Formula & System & Functional & Centre-to-ligand Ta–C distance [Å] & Shortest center-to-ligand Ta-Cl distance [Å] & Longest centre–ligand distance r_max(Ta–Cl) [Å] & Smallest C–Ta–Cl bond angle [degrees] & Widest C–Ta–Cl angle [degrees] & Smallest Cl–Ta–Cl valence angle [degrees] \\
\hline
gaseous Ta(CH2SiMe3)Cl4⁻ & doublet, anion of: tetrachloro(trimethylsilylmethyl)tantalum & ωB97X-D3(BJ) & 2.128 & 2.348 & 2.417 & 90 & 117 & 90 \\